DFT results

Formula	Space group	Method	CIELAB lightness L*	a* coordinate in CIELAB color space	b* coordinate in CIELAB colour space	C* (CIELAB color)
tetragonal Ag9In2Bi	P4/mmm	DFT-r2SCAN	88	3	3	4
Sr2Tc2Si2C	C2/m	DFT-r2SCAN	72	-1	4	4
tetragonal Hf3Co2Rh	P4/mmm	DFT-r2SCAN	71	0.00	-2	2
Ti4GaSbN2	P-6m2	DFT-r2SCAN	80	-4	5	6
monoclinic Zr4Zn2S	C2/m	DFT-r2SCAN	75	1	2	2
rhombohedral CuPd4Se8	R-3m	DFT-r2SCAN	80	-2	4	5
monoclinic PdSc6Se3S2	C2/m	DFT-r2SCAN	68	8	21	22
tetragonal Zr2PdZn	P4/mmm	DFT-r2SCAN	77	1	9	9
hexagonal LaAgSn	P6_3mc	DFT-r2SCAN	77	4	-1	4
TiMnRh2	P4/mmm	DFT-r2SCAN	77	1	-2	3
tetragonal NiCuZn2	P4/mmm	DFT-r2SCAN	80	6	16	17
tetragonal CaPt2Ga2	I4/mmm	DFT-r2SCAN	82	-2	2	3
tetragonal Ca2Pt5InAl2	P4/mbm	DFT-r2SCAN	85	-2	7	7
CaMg8Ni4	I4/mmm	DFT-r2SCAN	81	-1	-9	9
hexagonal Y3Hf3CoTe2	P-62m	DFT-r2SCAN	72	0.00	5	5
orthorhombic Sr3In8Ga3	Immm	DFT-r2SCAN	85	-2	-2	3
triclinic CuAuZn6	P-1	DFT-r2SCAN	84	1	-2	2
CaAuZnGe2	I-4m2	DFT-r2SCAN	73	1	-7	7
orthorhombic CaAuGa2	Cmcm	DFT-r2SCAN	79	0.00	-2	2
monoclinic La2MgPt2Zn3	Cm	DFT-r2SCAN	79	0.00	0.00	1
ZrCr2CP	Cmcm	DFT-r2SCAN	78	0.00	3	3
orthorhombic SnBiAsS	Pmm2	r2SCAN+rVV10	85	-2	0.00	2
tetragonal SrScIn2	P4/mmm	DFT-r2SCAN	80	-1	5	5
Sc4HfNi5	P4/mmm	DFT-r2SCAN	66	0.00	-3	3